Simulation summary

Q: What does BLYP give for the (110) facet of C1b MnPtSb (11.0 Å film)?
A: The work function is 4.3 eV.

Q: What does r2SCAN+D3(BJ) give for P substituting for Se in trigonal Se (P3221) (3.7% P)?
A: The lattice constant c is 5.020 Å, the mean distance from the doped site to its 2 nearest neighbours is 2.327 Å and the change in volume per atom is -2.258 %.